With r²SCAN, we obtain for PtTiO4 [I4_1md] an in-plane (ab) electron effective mass of 1.1 mₑ and an electron effective mass along c of 0.97 mₑ.
Calculations on Ba3Ta2Se9 [P21/c] with r2SCAN+rVV10 yield an electron effective mass along the b axis of 0.86 mₑ, a m_e* (22° from [100]) of 1.3 mₑ and an electron effective mass at 6° from [101] of 2.1 mₑ.